With PBE, we obtain for tetragonal Fe₂RuPd in P4/mmm (using the Fe₂CoPd cell parameters) a net moment of 1.25 μB per atom. Calculations on orthorhombic VW₂NbS₈ in Pmm2 ((010) biaxial strain, ε∥ = +1.5%, ε⊥ = 0) with PBE+D3(BJ) yield a net moment of 0.02 μB per atom. With PBE+U, we obtain for orthorhombic AgNiSnO₄ in Imma a net moment of 0.14 μB per atom. With r2SCAN, we obtain for Pb2SnRuO6 in P4/mmm (remark: doubtful) a net moment of 0.20 μB per atom. With revPBE, we obtain for tetragonal HfVO₄ in P4/mmm a net moment of 0.17 μB per atom. Calculations on rhombohedral InVO₃ in R3c (-3.6% [0001] uniaxial strain) with LAK yield a net moment of 0.40 μB per atom. With PBEsol, we obtain for monoclinic MnSiN₂ in Cm (-1.5% [001] uniaxial strain) a net moment of 0.00 μB per atom. Calculations on rhombohedral Pr₂TiAlO₆ in R-3 with r2SCAN yield a net moment of 0.50 μB per atom. With PBEsol, we obtain for Sr2VMnO6 in P4/mmm a net moment of 0.28 μB per atom. Calculations on rhombohedral LaVO₃ in R-3c (using the LaNiO₃ cell parameters) with AM05 yield a net moment of 0.00 μB per atom. With PBEsol, we obtain for siderite (FeCO₃) in R-3c (-1.6% (0001) biaxial strain) a net moment of 0.80 μB per atom. With r2SCAN, we obtain for hexagonal NbCo₂ in P6₃/mmc a net moment of 1.04 μB per atom. Calculations on monoclinic Co₄NiIrCu₂ in P2/m with PBE yield a net moment of 0.94 μB per atom. With RPBE, we obtain for Pb2MnHgO4 in P4/mmm (at 5 GPa) a net moment of 0.00 μB per atom. With PBEsol, we obtain for rhombohedral Mn₂ZrTiO₆ in R3 (+1.2% (0001) biaxial strain) (remark: not the ground state) a net moment of 1.00 μB per atom. With PBE, we obtain for orthorhombic WHfV₂O₈ in Cmmm a net moment of 0.32 μB per atom. With PBEsol, we obtain for orthorhombic Ba₃EuSi₈ in Cmmm a net moment of 0.57 μB per atom. Calculations on NiO in Fm-3m (on the lattice of MnO) with LAK yield a net moment of 1.00 μB per atom. Calculations on orthorhombic FeBiGaO₄ in Imma with PBE+U yield a net moment of 0.00 μB per atom. Calculations on monoclinic BaMoO₃ in C2/m (using the BaBiO₃ cell parameters) with PBEsol yield a net moment of 0.13 μB per atom. With PBE, we obtain for rhombohedral AlV₃O₆ in R3 (-1.2% [0001] uniaxial strain) a net moment of 0.60 μB per atom. Calculations on ilmenite FeTiO3 in R-3 with PBE+rVV10L yield a net moment of 0.80 μB per atom. Calculations on tetragonal KCoF₃ in P4/mmm (at a pressure of 4.5 GPa) with r2SCAN yield a net moment of 0.00 μB per atom. With r2SCAN, we obtain for orthorhombic KCoMnF₆ in Imma a net moment of 0.78 μB per atom.